Calculated properties

compound & case & theory & remark & C_Q(¹¹⁵In) [MHz] \\
\hline
amorphous InGaZnO4 (cooled at 270 K/ps) & In atom (bonded to 5 O; 2.63 Å from the defect) at interstitial H (charge -1; as H on metal; nearest metals Ga at 1.6 Å, Ga at 2.0 Å, In at 2.6 Å, Zn at 3.5 Å and Zn at 3.5 Å) & LAK on r2SCAN geometries & such values missed their lab check, which had only other elements; a learned potential made the glass; usually not the lowest form at this charge & 214 \\